Formula; System; Functional; Remark; ¹⁷O NMR quadrupolar coupling parameter C_Q [MHz]
a-InGaZnO4 obtained at a quenching rate of 270 K ps⁻¹; "O atom (bonded to 1 In, 1 Ga and 1 Zn; 3.34 Å from the defect) at an O vacancy (charge 0; the missing O was bonded to 2 In and 1 Ga; nearest metals Ga at 1.7 Å, In at 2.0 Å, In at 2.5 Å, Zn at 2.9 Å and In at 3.0 Å)"; LAK on r2SCAN geometries; "such values missed their lab check; a learned potential made the glass"; 4.04